Computed values

formula  symmetry  method  result  lab value
BiAu₃I₄Br₂  P-1, triclinic  r2SCAN+rVV10  enthalpy of formation -0.27 eV atom⁻¹  -
CuRu₂O₆  P4₂/mnm, tetragonal  r2SCAN  volumetric mass density 6.50 g/cc; E_hull (compound itself excluded from the hull) -16 meV/atom; atomization energy per atom 4.73 eV atom⁻¹; DOS at EF 0.42 per eV per atom  -
ZnWO4  P6422  PBE  enthalpy of formation -1.95 eV atom⁻¹  ZnWO4 (monoclinic, P2/c): formation enthalpy -1230.9 kJ/mol (298 K)
SrHf₃O₆F₂  P2/c, monoclinic  r2SCAN+rVV10  computed minimum vertical gap between the valence and conduction bands 5.53 eV  -
Cs4EuMgTe4  I222  PBE  computed E_gap 0.39 eV  -
SiPN₃  P2₁, monoclinic  r2SCAN+rVV10  volumetric mass density 3.02 g/cc; E_hull (compound itself excluded from the hull) 7 meV/atom; atomization energy per atom 5.42 eV atom⁻¹  -
SmZnBi3  Pm-3m  r2SCAN+rVV10  volume per atom 30.5 Å³/atom  -
Mn3FeIr6  P4/mmm  r2SCAN  site magnetic moment (max.) 3.50 Bohr magnetons; saturation magnetic polarisation Js 0.25 T; magnitude of the spin polarization at the Fermi level 4 %; ferromagnetic stabilization energy relative to the lowest competing magnetic order -277 meV per magnetic atom  -